Simulation summary

Q: What does PET-OMAD-S (machine-learned potential) give for tetragonal PbPt₄Ti₄Si₃ (space group I4̄2m)?
A: The modulus of rigidity (Hill average) is 68.69 GPa, the VRH-averaged elastic modulus E is 180.6 GPa, the C11 is 228.6 GPa, the C12 is 126.9 GPa, the C13 is 129.2 GPa and the C33 is 232.7 GPa.

Task: estimate the GGA-PBEsol result for trigonal MgSrS₂O₈ (space group P3̄m1).
Answer: modulus of rigidity (Hill average) 37.78 GPa, VRH-averaged elastic modulus E 96.53 GPa, C11 151.1 GPa, C12 68.46 GPa and C13 37.45 GPa

Q: What does GGA-PBEsol give for orthorhombic Hg₂AgBSe₃S (space group Pmn2₁)?
A: The modulus of rigidity (Hill average) is 19.95 GPa, the VRH-averaged elastic modulus E is 54.07 GPa, the max. Γ phonon freq. (computed cell) is 641.5 cm-1, the mixing energy relative to AgHg₂BS₄ and AgHg₂BSe₄ in the Pmn21 structure is -5.809 meV atom⁻¹, the Poisson's ratio (Voigt–Reuss–Hill average) is 0.355 and the longitudinal sound velocity vl (polycrystalline) is 3.501 km/s.

Q: What does PET-MAD-S 1.6+D3(BJ) (machine-learned potential) give for orthorhombic ordered K₀.₇₅Rb₀.₂₅F (space group Cmmm)?
A: The modulus of rigidity (Hill average) is 19.44 GPa, the VRH-averaged elastic modulus E is 49.46 GPa, the Poisson's ratio (Voigt–Reuss–Hill average) is 0.272, the longitudinal sound velocity vl (polycrystalline) is 4.555 km/s, the shear sound speed (polycrystalline) is 2.549 km/s and the Debye temperature (elastic) is 314.7 K.

Task: estimate the PET-MAD-S 1.6 (machine-learned potential) result for tetragonal barium thioaluminate (BaAl₂S₄) (space group I422).
Answer: modulus of rigidity (Hill average) 22.03 GPa, VRH-averaged elastic modulus E 54.78 GPa, C11 58.22 GPa, C12 19.20 GPa, C13 16.75 GPa and C33 108.6 GPa

Q: What does SOGGA give for rhombohedral AgGeP (space group R3m)?
A: The modulus of rigidity (Hill average) is 25.89 GPa, the VRH-averaged elastic modulus E is 68.87 GPa, the C11 is 110.4 GPa, the C12 is 24.13 GPa and the C13 is 29.28 GPa.

Task: estimate the PET-OMat-S (machine-learned potential) result for monoclinic ScLiSSe (space group Cc).
Answer: modulus of rigidity (Hill average) 9.52 GPa, VRH-averaged elastic modulus E 26.06 GPa, max. Γ phonon freq. (computed cell) 339.8 cm-1, Poisson's ratio (Voigt–Reuss–Hill average) 0.368, longitudinal sound velocity vl (polycrystalline) 4.107 km/s and shear sound speed (polycrystalline) 1.875 km/s

Q: What does SevenNet-0 (machine-learned potential) give for MgZrPdAg (space group F-43m)?
A: The modulus of rigidity (Hill average) is 21.20 GPa, the VRH-averaged elastic modulus E is 59.75 GPa, the C11 is 123.0 GPa, the C12 is 102.5 GPa, the C44 is 34.43 GPa and the Poisson's ratio (Voigt–Reuss–Hill average) is 0.409.

Q: What does SevenNet-l3i5 (machine-learned potential) give for monoclinic ZrKSbO₅ (space group C2/c)?
A: The modulus of rigidity (Hill average) is 28.08 GPa, the VRH-averaged elastic modulus E is 74.03 GPa, the Poisson's ratio (Voigt–Reuss–Hill average) is 0.318, the longitudinal sound velocity vl (polycrystalline) is 5.019 km/s, the shear sound speed (polycrystalline) is 2.592 km/s and the Debye temperature (elastic) is 339.4 K.

Task: estimate the PET-OMat-S (machine-learned potential) result for orthorhombic TiZn₂Se₂S₂ (space group Fmm2).
Answer: modulus of rigidity (Hill average) 16.84 GPa, VRH-averaged elastic modulus E 43.20 GPa, Poisson's ratio (Voigt–Reuss–Hill average) 0.283, longitudinal sound velocity vl (polycrystalline) 3.760 km/s, shear sound speed (polycrystalline) 2.069 km/s and Debye temperature (elastic) 237.5 K

Task: estimate the PET-OMAD-S (machine-learned potential) result for TiTaWAl (space group F-43m).
Answer: modulus of rigidity (Hill average) 52.86 GPa, VRH-averaged elastic modulus E 144.1 GPa, C11 203.4 GPa, C12 160.6 GPa, C44 95.25 GPa and Poisson's ratio (Voigt–Reuss–Hill average) 0.363

Task: estimate the rVV10 result for monoclinic ZrSeS₄ (space group P2/m).
Answer: modulus of rigidity (Hill average) 22.33 GPa, VRH-averaged elastic modulus E 55.89 GPa and Poisson's ratio (Voigt–Reuss–Hill average) 0.251

Task: estimate the PET-OMat-S (machine-learned potential) result for rhombohedral SnRh₃Sr₂ (space group R3̄m).
Answer: modulus of rigidity (Hill average) 34.49 GPa, VRH-averaged elastic modulus E 91.53 GPa, C11 137.2 GPa, C12 56.20 GPa, C13 61.60 GPa and C33 164.4 GPa

Task: estimate the GGA-PBEsol result for orthorhombic SnCa₃F₂ (space group Cmcm).
Answer: modulus of rigidity (Hill average) 27.09 GPa, VRH-averaged elastic modulus E 67.60 GPa, Poisson's ratio (Voigt–Reuss–Hill average) 0.248, longitudinal sound velocity vl (polycrystalline) 4.852 km/s and shear sound speed (polycrystalline) 2.809 km/s

Task: estimate the SevenNet-0 (machine-learned potential) result for trigonal HgNaLiF₆ (space group P312) (remark: doubtful: it relaxed to a cell whose proportions differ from the given one's by over 8%).
Answer: modulus of rigidity (Hill average) 8.32 GPa, VRH-averaged elastic modulus E 23.04 GPa, C11 53.65 GPa, C12 31.07 GPa, C13 22.77 GPa and C33 43.32 GPa

Task: estimate the MACE-MPA-0 (machine-learned potential) result for orthorhombic ordered Ga₀.₅Al₀.₅As₀.₇₅Sb₀.₂₅ (space group Fmm2).
Answer: modulus of rigidity (Hill average) 29.90 GPa, VRH-averaged elastic modulus E 77.34 GPa, Poisson's ratio (Voigt–Reuss–Hill average) 0.294, Vickers hardness (empirical model) 4.514 GPa, longitudinal sound velocity vl (polycrystalline) 4.770 km/s and shear sound speed (polycrystalline) 2.579 km/s

Task: estimate the LDA result for K2Li2SeS (space group Imma).
Answer: modulus of rigidity (Hill average) 18.98 GPa, VRH-averaged elastic modulus E 47.73 GPa, max. Γ phonon freq. (computed cell) 410.9 cm-1, mixing energy relative to KLiSe and KLiS in the P4/nmm structure 4.664 meV atom⁻¹, Poisson's ratio (Voigt–Reuss–Hill average) 0.258 and longitudinal sound velocity vl (polycrystalline) 4.681 km/s

Task: estimate the PET-OMAD-S (machine-learned potential) result for orthorhombic B₃As₂N (space group Cmc2₁).
Answer: modulus of rigidity (Hill average) 162.2 GPa, VRH-averaged elastic modulus E 376.1 GPa, max. Γ phonon freq. (computed cell) 928.9 cm-1, mixing energy relative to BN and BAs in the P63mc structure 304.2 meV atom⁻¹, Poisson's ratio (Voigt–Reuss–Hill average) 0.160 and longitudinal sound velocity vl (polycrystalline) 8.819 km/s

Q: What does MACE-MPA-0 (machine-learned potential) give for trigonal ordered Sr₀.₅Ca₀.₅CuGa (space group P3̄m1)?
A: The modulus of rigidity (Hill average) is 20.72 GPa, the VRH-averaged elastic modulus E is 52.86 GPa, the C11 is 84.95 GPa, the C12 is 31.86 GPa, the C13 is 30.59 GPa and the C33 is 35.98 GPa.

Q: What does PET-MAD-S 1.6 (machine-learned potential) give for orthorhombic AlInZnO₄ (space group Imma)?
A: The modulus of rigidity (Hill average) is 81.50 GPa, the VRH-averaged elastic modulus E is 211.4 GPa, the Poisson's ratio (Voigt–Reuss–Hill average) is 0.297, the longitudinal sound velocity vl (polycrystalline) is 6.955 km/s, the shear sound speed (polycrystalline) is 3.740 km/s and the Debye temperature (elastic) is 558.3 K.

Task: estimate the GGA-PBEsol result for hexagonal Ba₃As₂Sb (space group P6̄2m).
Answer: modulus of rigidity (Hill average) 15.15 GPa, VRH-averaged elastic modulus E 39.67 GPa, C11 55.14 GPa, C12 30.54 GPa, C13 23.48 GPa and C33 49.15 GPa

Task: estimate the PET-OMat-S (machine-learned potential) result for rhombohedral FeV₃Ta₂ (space group R3̄m).
Answer: modulus of rigidity (Hill average) 82.83 GPa, VRH-averaged elastic modulus E 218.8 GPa, C11 303.9 GPa, C12 141.3 GPa, C13 156.0 GPa and C33 316.1 GPa

Q: What does r²SCAN give for tetragonal Fe₈B₃C (space group P422) (remark: doubtful)?
A: The modulus of rigidity (Hill average) is 131.6 GPa, the VRH-averaged elastic modulus E is 334.6 GPa, the C11 is 442.9 GPa, the C12 is 148.7 GPa, the C13 is 163.0 GPa and the C33 is 363.9 GPa.

Q: What does SevenNet-0 (machine-learned potential) give for rhombohedral Sc₂MgGeO₆ (space group R3)?
A: The modulus of rigidity (Hill average) is 77.20 GPa, the VRH-averaged elastic modulus E is 199.1 GPa, the C11 is 291.7 GPa, the C12 is 136.9 GPa, the C13 is 91.98 GPa and the C33 is 219.7 GPa.